DFT results

MACE-MPA-0 (machine-learned potential) predicts that La$_{6}$C$_{2}$InSb in No. 225 has a bulk modulus K of 56 GPa.

PBEsol predicts that TaPt2S2Se4 in P3m1 has a near-Fermi-level density of states (DOS, window half-width ≈ 0.2 eV) of 0.274 states/eV per atom.

r²SCAN+D3(BJ)-ATM predicts that ordered Mg$_{0.5}$Zn$_{0.5}$La$_{2}$Ag in No. 166 has a volume per atom of 27.8 Å3/atom.

r2SCAN gives InSb in No. 63 (biaxial ε$_{∥}$ = -1%, (010) plane) a longest center-to-vertex distance in the Sb coordination polyhedron of 3.988 Å and a relative change in the (010) interplanar spacing of 0.595 %.

HISS gives C$_{7}$H$_{5}$N in No. 7 a calculated minimum vertical band gap of 4.995 eV and a m$_{h}$* (harmonic average over directions) of 5.445 m0.

HSE06 gives Fe$_{3}$Pb$_{4}$O$_{8}$F in No. 123 (P = 3 GPa) a net magnetic moment μ of 0.94 μB/atom.

G0W0+BSE predicts that CO$_{2}$ in No. 136 (initial structure: P41212) has a binding energy E$_{bind}$ of the lowest momentum-direct exciton of 4.692 eV and an index of refraction at 589 nm (excitons included) of 1.480. In the lab, CO2 (solid, Pa-3) shows a refractive index of 1.41 (at 589 nm).

rMS-RPBEl gives Pt$_{8}$Co$_{2}$Mn in No. 12 a net magnetic moment μ of 0.87 μB/atom.